DFT results

compound	space group	method	result
Ca$_{2}$IrN$_{2}$	I4/mmm, No. 139	r²SCAN	width of the energy range where the principal components of Re ε differ in sign 0.27 eV; absorptive part ε$_{2}$ of the interband dielectric function averaged from 800 to 2500 nm 9.3
LiI	P63/mmc	r²SCAN+rVV10	5p orbital population per I atom (occupied states) 5.7; VBM-referenced center of mass of the occupied I 5p partial DOS -1.42 eV
LaZn$_{2}$Ga$_{2}$	I4/mmm, No. 139	r²SCAN	electric field gradient (EFG) V$_{zz}$ at lanthanum nuclei 6.00 ×10²¹ V/m²; lanthanum electric field gradient (EFG) asymmetry parameter 0.00; La quadrupolar coupling magnitude 29.9 MHz; highest ν$_{NQR}$(La) 6.41 MHz; electric field gradient (EFG) V$_{zz}$ at zinc nuclei -3.53 ×10²¹ V/m²; zinc electric field gradient (EFG) asymmetry parameter 0.00
Bi3Al5O12	Ia-3d	r²SCAN	CBM effective mass 2.30 m0
BiPdCl$_{6}$	C2/m, No. 12	HSE	calculated band-gap energy 1.15 eV
LaYRuCu	F-43m	r²SCAN	interband imaginary permittivity ε″ at 3 eV 15; interband imaginary permittivity ε″ at 5 eV 7.0
C16H20Cl2FeMnN6O2	P-1	r²SCAN+rVV10	E_above_hull 219 meV per atom; cohesive energy of the solid 4.71 eV per atom; crystal density 1.83 g/cc
ZrNiGa5	P4/mmm	r²SCAN	real part of the dielectric function at 633 nm -1.7; dielectric loss factor ε″ at 633 nm wavelength 25